Compound & Method & Remark & Thermal conductivity (Allen-Feldman, 300 K) [W m⁻¹ K⁻¹] & Thermal diffusivity κ/(ρc) at 300 K [mm²/s] \\
\hline
amorphous C58H32B10 at 2.536 g/cm³ & r2SCAN+rVV10 & a learned potential made the glass; the glass is under strong stress; this method failed its lab check; its conductivities tend to be low & 1.69 & 0.808 \\
melt-quenched amorphous Zr₀.₅₂Ba₀.₃₃Hf₀.₁₅O₁.₆₇ & r2SCAN+rVV10 & a learned potential made the glass; this method failed its lab check; its conductivities tend to be low & 0.661 & 0.312 \\
melt-quenched amorphous Zn₀.₃₁Sn₀.₃In₀.₂₉Ga₀.₁O₁.₄₉₅ & r2SCAN+rVV10 & a learned potential made the glass; this method failed its lab check; its conductivities tend to be low & 0.820 & 0.318 \\
amorphous Ta70Ti30 oxide & r2SCAN+rVV10 & a learned potential made the glass; this method failed its lab check; its conductivities tend to be low & 0.741 & 0.322 \\